Computed values

## CoSb2O3Br2 in P-1, triclinic
r²SCAN+rVV10 results
ρ: 5.25 g/cm³
decomposition energy ΔE_d (compound minus competing phases): -15 meV per atom
cohesive energy E_c: 3.94 eV/atom

## Li2Pd3H3 in I4/mmm, tetragonal
anisotropic Eliashberg theory in r²SCAN results
anisotropic Eliashberg T_c (r2SCAN): 6.3 K